HgHfI<sub>6</sub> (mercury hafnium iodide) [R-3, rhombohedral]; DFT-LDA; m<sub>h</sub>* (harmonic average over directions) 0.502 m_e; G<sub>H</sub> 13.90 GPa; Young's modulus (Voigt–Reuss–Hill average) 36.52 GPa; C11 52.11 GPa; C12 23.62 GPa
intermetallic YRu [Pm-3m, cubic]; PET-OMAD-S (machine-learned potential) (remark: without LO-TO splitting); highest optical phonon frequency at Γ 165 cm^-1
Zn<sub>2</sub>SnTe<sub>4</sub> (zinc tin telluride) [P-42m, tetragonal]; r²SCAN; formation energy -0.38 eV/atom
MgMnCr<sub>4</sub>Se<sub>8</sub> (magnesium manganese chromium selenide) [F-43m, cubic]; HSE; calculated energy gap 1.30 eV